Computed values

MACE-MPA-0 (machine-learned potential) gives ordered In0.6Ga0.4Sb0.4As0.6 (space group Cm) a ΔE_f of -0.20 eV per atom.

OFR2 predicts that Co4LiIn3 (space group P4/mmm) (remark: doubtful: it includes the strain energy of another functional's geometry) has a ΔE_f of 0.19 eV per atom.

revTPSS predicts that ZrNiGa (space group P63/mmc) (remark: doubtful: it includes the strain energy of another functional's geometry) has a ΔE_f of -0.62 eV per atom.

SevenNet-l3i5 (machine-learned potential) gives ScBiS3 (space group P-1) a ΔE_f of -1.09 eV per atom.